First-principles data

According to Boltzmann equation in PET-MAD, on a structure that the potential relaxed and DFT didn't, monoclinic GaK2CsOS2 (#14) (temperature: 300) has an off-diagonal share of the lattice thermal conductivity at 300 K in an MLIP-based BTE calculation of 50.21 %, a Γ_4ph/Γ_total of heat-carrying modes (300 K, BTE, ML potential) of 17.9 %, a phonon mean free path at 50% cumulative lattice thermal conductivity at 300 K (BTE, machine-learning potential) of 2.5 nm, a lattice contribution to the a-axis thermal conductivity at 300 K (MLFF + BTE) of 0.50 W/mK, a lattice thermal conductivity κ_b at 300 K from BTE calculations with an ML potential of 0.37 W/mK and a lattice contribution to the c-axis thermal conductivity at 300 K from Boltzmann transport theory with a machine learning potential (MLP) of 0.47 W/mK.
According to r²SCAN+rVV10, trigonal Cd3Mg5Ag2I18 (#150) has a crystallographic density D_x of 5.17 g/cm3, an E_compound − E_competing phases of 14 meV per atom and a cohesive energy per atom of 2.54 eV/atom.